Computed values

crystal, space group, system, method, incompressibility [GPa], experiment
tetragonal Hg₂ZnTe₃, No. 119, -, DFT (PBE), 38, -
trigonal Cd₂AsI, No. 156, -, PET-OMAD-S+D3(BJ) (machine-learned potential), 33, -
Ca3TiCBi2, P-6m2, -, SevenNet-l3i5 (machine-learned potential), 60, -
NaYPd10, P6/mmm, -, SevenNet-l3i5 (machine-learned potential), 125, -
tetragonal RbBiRu₂O₆, No. 123, -, MACE-MPA-0 (machine-learned potential), 161, -
tetragonal Cs₂SnGeI₆, No. 123, -, PET-MAD-S 1.6 (machine-learned potential), 17, -
tetragonal PtCuTe₂, No. 123, -, PET-OMat-S (machine-learned potential), 91, -
monoclinic HfGe₂SiO₈, No. 6, -, MACE-MPA-0 (machine-learned potential), 217, -
zinc-blende aluminum phosphide, No. 216, -, GFN1-xTB (tight binding), 69, bulk modulus 95 GPa
zinc-blende boron phosphide, No. 216, -, rev-vdW-DF2, 163, bulk modulus 169 GPa
wurtzite magnesium oxide, -, constrained to the ZnO lattice, DFT (PBEsol), 124, "unstrained MgO (halite, Fm-3m): bulk modulus 162 GPa"
NbWSi, P-62m, -, DFT (PBEsol), 246, -
wurtzite cadmium telluride, No. 186, -, PET-OMAD-S (machine-learned potential), 40, "CdTe (phase not stated): bulk modulus 42.4 GPa (298 K, adiabatic, from measured elastic constants)"
monoclinic Sn₄GeSi₇, No. 8, -, PET-OMat-S (machine-learned potential), 58, -
rhombohedral GaB₃P₂Sb₂, No. 160, -, SevenNet-l3i5 (machine-learned potential), 97, -
trigonal titanium disulfide, No. 164, -, PBE+D3(BJ), 46, bulk modulus 45.9 GPa
trigonal GaAl₅PAs₅, No. 156, -, SevenNet-l3i5 (machine-learned potential), 80, -
Ca3AsBr3, Pm-3m, -, DFT-LDA, 42, -
SiGe, R3, -, DFT (PBE), 67, -
cubic Nb₆AlP, No. 200, -, PET-OMAD-S (machine-learned potential), 155, -
cubic V₃CdN, No. 221, -, SevenNet-0 (machine-learned potential), 211, -
rhombohedral In₄Ga₃N₇, No. 160, -, PET-OMat-S (machine-learned potential), 133, -
cubic antimony, No. 221, -, PET-OMAD-S (machine-learned potential), 62, Sb (R-3m): bulk modulus 38.3 GPa (298 K)
trigonal hafnium ditelluride, No. 164, -, DFT-LDA, 38, -
B2 PdCu, -, -, DFT (r2SCAN), 173, -
Ru4GeSi3, R3, -, MACE-MPA-0 (machine-learned potential), 171, -
trigonal Al₄N₃P, No. 156, -, DFT (PBEsol), 151, -
tetragonal Ga₃PAs₂, No. 119, -, PET-OMAD-S (machine-learned potential), 68, -
rhombohedral Ge₂SSe, No. 166, -, PET-MAD-S 1.6 (machine-learned potential), 57, -
Na3As, P63/mmc, on the lattice of Na3Sb, DFT (PBEsol), 12, "unstrained Na3As (α, P63/mmc): bulk modulus 24.5 GPa"
orthorhombic TiV₂NbO₈, No. 47, -, SevenNet-l3i5 (machine-learned potential), 224, -
tetragonal LiPbN, No. 131, -, DFT (PBEsol), 66, -